Computed values

When SrTiPd6 (space group P4/mmm) is calculated with r2SCAN, the interband part of Im ε(ω) at a photon energy of 3 eV is 18 and the interband part of Im ε(ω) at a photon energy of 5 eV is 7.4.

We ran r2SCAN on Zr$_6$FeZn$_2$ (space group P$\bar{6}$2m, No. 189) and found that its interband part of Im ε(ω) at a photon energy of 3 eV is 15 and its interband part of Im ε(ω) at a photon energy of 5 eV is 8.7.

We ran r2SCAN on La$_2$Ir (space group Pnma, No. 62) and found that its interband part of Im ε(ω) at a photon energy of 3 eV is 16 and its interband part of Im ε(ω) at a photon energy of 5 eV is 9.0.

When MgTa$_2$Rh$_3$ (space group P4/mmm, No. 123) is calculated with r2SCAN, the interband part of Im ε(ω) at a photon energy of 3 eV is 15 and the interband part of Im ε(ω) at a photon energy of 5 eV is 12.

When Mg$_4$Ag (space group I4/mmm, No. 139) is calculated with r2SCAN, the interband part of Im ε(ω) at a photon energy of 0.5 eV is 53, the interband part of Im ε(ω) at a photon energy of 0.75 eV is 51, the interband part of Im ε(ω) at a photon energy of 1 eV is 79, the interband part of Im ε(ω) at a photon energy of 1.25 eV is 47, the interband part of Im ε(ω) at a photon energy of 1.5 eV is 35 and the interband part of Im ε(ω) at a photon energy of 2 eV is 14.

When NbSiAs (space group P4/nmm) is calculated with r2SCAN, the interband part of Im ε(ω) at a photon energy of 3 eV is 25 and the interband part of Im ε(ω) at a photon energy of 5 eV is 18.

When Tl$_3$SbO$_7$ (space group Cmcm, No. 63) is calculated with r2SCAN, the interband part of Im ε(ω) at a photon energy of 0.5 eV is 0.64, the interband part of Im ε(ω) at a photon energy of 0.75 eV is 0.43, the interband part of Im ε(ω) at a photon energy of 1 eV is 0.59, the interband part of Im ε(ω) at a photon energy of 1.25 eV is 1.2, the interband part of Im ε(ω) at a photon energy of 1.5 eV is 1.8 and the interband part of Im ε(ω) at a photon energy of 2 eV is 2.3.

We ran r2SCAN on MgZn$_2$In (space group P4/mmm, No. 123) and found that its interband part of Im ε(ω) at a photon energy of 0.5 eV is 33, its interband part of Im ε(ω) at a photon energy of 0.75 eV is 31, its interband part of Im ε(ω) at a photon energy of 1 eV is 40, its interband part of Im ε(ω) at a photon energy of 1.25 eV is 37, its interband part of Im ε(ω) at a photon energy of 1.5 eV is 29 and its interband part of Im ε(ω) at a photon energy of 2 eV is 21.

When Y$_5$PTe$_5$ (space group C2/m, No. 12) is calculated with r2SCAN+rVV10, the interband part of Im ε(ω) at a photon energy of 0.5 eV is 1.9, the interband part of Im ε(ω) at a photon energy of 0.75 eV is 2.9, the interband part of Im ε(ω) at a photon energy of 1 eV is 4.5, the interband part of Im ε(ω) at a photon energy of 1.25 eV is 4.8, the interband part of Im ε(ω) at a photon energy of 1.5 eV is 2.6 and the interband part of Im ε(ω) at a photon energy of 2 eV is 2.9.

When Sc$_6$Mg$_2$CO (space group Fm$\bar{3}$m, No. 225) is calculated with r2SCAN, the interband part of Im ε(ω) at a photon energy of 0.5 eV is 30, the interband part of Im ε(ω) at a photon energy of 0.75 eV is 24, the interband part of Im ε(ω) at a photon energy of 1 eV is 17, the interband part of Im ε(ω) at a photon energy of 1.25 eV is 17, the interband part of Im ε(ω) at a photon energy of 1.5 eV is 23 and the interband part of Im ε(ω) at a photon energy of 2 eV is 17.

When YZnSn$_2$ (space group P4/mmm, No. 123) is calculated with r2SCAN, the interband part of Im ε(ω) at a photon energy of 0.5 eV is 88, the interband part of Im ε(ω) at a photon energy of 0.75 eV is 55, the interband part of Im ε(ω) at a photon energy of 1 eV is 35, the interband part of Im ε(ω) at a photon energy of 1.25 eV is 27, the interband part of Im ε(ω) at a photon energy of 1.5 eV is 23 and the interband part of Im ε(ω) at a photon energy of 2 eV is 18.

We ran r2SCAN on Au$_3$AlSn$_2$ (space group Pm, No. 6) and found that its interband part of Im ε(ω) at a photon energy of 3 eV is 9.5 and its interband part of Im ε(ω) at a photon energy of 5 eV is 4.0.

When Sc$_4$Mg$_5$Hf (space group P4/mmm, No. 123) is calculated with r2SCAN, the interband part of Im ε(ω) at a photon energy of 0.5 eV is 42, the interband part of Im ε(ω) at a photon energy of 0.75 eV is 25, the interband part of Im ε(ω) at a photon energy of 1 eV is 19, the interband part of Im ε(ω) at a photon energy of 1.25 eV is 22, the interband part of Im ε(ω) at a photon energy of 1.5 eV is 23 and the interband part of Im ε(ω) at a photon energy of 2 eV is 20.

When hR6-calcium disilicide is calculated with r2SCAN, the interband part of Im ε(ω) at a photon energy of 0.5 eV is 0.57, the interband part of Im ε(ω) at a photon energy of 0.75 eV is 1.5, the interband part of Im ε(ω) at a photon energy of 1 eV is 1.1, the interband part of Im ε(ω) at a photon energy of 1.25 eV is 3.3, the interband part of Im ε(ω) at a photon energy of 1.5 eV is 7.0 and the interband part of Im ε(ω) at a photon energy of 2 eV is 10.

We ran r2SCAN on TaRu$_3$ (space group R$\bar{3}$m, No. 166) and found that its interband part of Im ε(ω) at a photon energy of 3 eV is 30 and its interband part of Im ε(ω) at a photon energy of 5 eV is 12.

We ran r2SCAN on La$_2$Ir$_5$Ge$_4$ (space group Fmmm, No. 69) and found that its interband part of Im ε(ω) at a photon energy of 3 eV is 11 and its interband part of Im ε(ω) at a photon energy of 5 eV is 7.8.

When Mg$_2$Ag$_2$Ga$_3$ (space group C2/m, No. 12) is calculated with r2SCAN, the interband part of Im ε(ω) at a photon energy of 3 eV is 13 and the interband part of Im ε(ω) at a photon energy of 5 eV is 2.5.

We ran r2SCAN on ScCuAu$_4$Al$_2$ (space group R$\bar{3}$m, No. 166) and found that its interband part of Im ε(ω) at a photon energy of 0.5 eV is 108, its interband part of Im ε(ω) at a photon energy of 0.75 eV is 73, its interband part of Im ε(ω) at a photon energy of 1 eV is 48, its interband part of Im ε(ω) at a photon energy of 1.25 eV is 24, its interband part of Im ε(ω) at a photon energy of 1.5 eV is 16 and its interband part of Im ε(ω) at a photon energy of 2 eV is 11.

We ran r2SCAN on V$_2$Rh$_6$Ir (space group C2/m, No. 12) and found that its interband part of Im ε(ω) at a photon energy of 0.5 eV is 161, its interband part of Im ε(ω) at a photon energy of 0.75 eV is 126, its interband part of Im ε(ω) at a photon energy of 1 eV is 97, its interband part of Im ε(ω) at a photon energy of 1.25 eV is 76, its interband part of Im ε(ω) at a photon energy of 1.5 eV is 67 and its interband part of Im ε(ω) at a photon energy of 2 eV is 47.

We ran r2SCAN on Zr2TiAl (space group Fm-3m) and found that its interband part of Im ε(ω) at a photon energy of 0.5 eV is 33, its interband part of Im ε(ω) at a photon energy of 0.75 eV is 24, its interband part of Im ε(ω) at a photon energy of 1 eV is 24, its interband part of Im ε(ω) at a photon energy of 1.25 eV is 33, its interband part of Im ε(ω) at a photon energy of 1.5 eV is 22 and its interband part of Im ε(ω) at a photon energy of 2 eV is 20.

When CaAu$_2$GaGe (space group P4/nmm, No. 129) is calculated with r2SCAN, the interband part of Im ε(ω) at a photon energy of 3 eV is 9.5 and the interband part of Im ε(ω) at a photon energy of 5 eV is 6.5.

When AgOs$_2$O$_2$Br$_6$ (space group Cm, No. 8) is calculated with r2SCAN+rVV10, the interband part of Im ε(ω) at a photon energy of 0.5 eV is 4.7, the interband part of Im ε(ω) at a photon energy of 0.75 eV is 4.8, the interband part of Im ε(ω) at a photon energy of 1 eV is 3.6, the interband part of Im ε(ω) at a photon energy of 1.25 eV is 3.9, the interband part of Im ε(ω) at a photon energy of 1.5 eV is 3.1 and the interband part of Im ε(ω) at a photon energy of 2 eV is 3.0.

We ran r2SCAN on Mg$_6$RhCu$_2$ (space group P$\bar{3}$m1, No. 164) and found that its interband part of Im ε(ω) at a photon energy of 0.5 eV is 79, its interband part of Im ε(ω) at a photon energy of 0.75 eV is 42, its interband part of Im ε(ω) at a photon energy of 1 eV is 22, its interband part of Im ε(ω) at a photon energy of 1.25 eV is 19, its interband part of Im ε(ω) at a photon energy of 1.5 eV is 19 and its interband part of Im ε(ω) at a photon energy of 2 eV is 19.

When CrMn2Fe5 (space group I4/mmm) is calculated with r2SCAN, the interband part of Im ε(ω) at a photon energy of 3 eV is 19 and the interband part of Im ε(ω) at a photon energy of 5 eV is 7.5.

When CaAg$_6$Zn$_6$ (space group Immm, No. 71) is calculated with r2SCAN, the interband part of Im ε(ω) at a photon energy of 3 eV is 5.4 and the interband part of Im ε(ω) at a photon energy of 5 eV is 4.5.

When LaCu4Ag8 (space group I4/mmm) is calculated with r2SCAN, the interband part of Im ε(ω) at a photon energy of 3 eV is 7.5 and the interband part of Im ε(ω) at a photon energy of 5 eV is 4.4.

When Ni$_2$SbSe$_3$ (space group R$\bar{3}$m, No. 166) is calculated with r2SCAN+rVV10, the interband part of Im ε(ω) at a photon energy of 3 eV is 10 and the interband part of Im ε(ω) at a photon energy of 5 eV is 4.6.

We ran r2SCAN on Cu$_6$Ga (space group R$\bar{3}$, No. 148) and found that its interband part of Im ε(ω) at a photon energy of 0.5 eV is 77, its interband part of Im ε(ω) at a photon energy of 0.75 eV is 28, its interband part of Im ε(ω) at a photon energy of 1 eV is 17, its interband part of Im ε(ω) at a photon energy of 1.25 eV is 11, its interband part of Im ε(ω) at a photon energy of 1.5 eV is 6.7 and its interband part of Im ε(ω) at a photon energy of 2 eV is 5.6.

When Ni$_2$Ru$_2$Ir (space group P2$_1$/m, No. 11) is calculated with r2SCAN, the interband part of Im ε(ω) at a photon energy of 0.5 eV is 174, the interband part of Im ε(ω) at a photon energy of 0.75 eV is 111, the interband part of Im ε(ω) at a photon energy of 1 eV is 85, the interband part of Im ε(ω) at a photon energy of 1.25 eV is 68, the interband part of Im ε(ω) at a photon energy of 1.5 eV is 58 and the interband part of Im ε(ω) at a photon energy of 2 eV is 43.

When SrLa$_2$Pd$_9$ (space group R$\bar{3}$m, No. 166) is calculated with r2SCAN, the interband part of Im ε(ω) at a photon energy of 3 eV is 14 and the interband part of Im ε(ω) at a photon energy of 5 eV is 7.1.

When La$_2$WN$_3$ (space group Immm, No. 71) is calculated with r2SCAN, the interband part of Im ε(ω) at a photon energy of 0.5 eV is 7.5, the interband part of Im ε(ω) at a photon energy of 0.75 eV is 2.5, the interband part of Im ε(ω) at a photon energy of 1 eV is 2.8, the interband part of Im ε(ω) at a photon energy of 1.25 eV is 3.0, the interband part of Im ε(ω) at a photon energy of 1.5 eV is 7.0 and the interband part of Im ε(ω) at a photon energy of 2 eV is 10.

When Ac$_4$ThP$_5$ (space group I4/m, No. 87) is calculated with r2SCAN+rVV10, the interband part of Im ε(ω) at a photon energy of 3 eV is 5.6 and the interband part of Im ε(ω) at a photon energy of 5 eV is 9.1.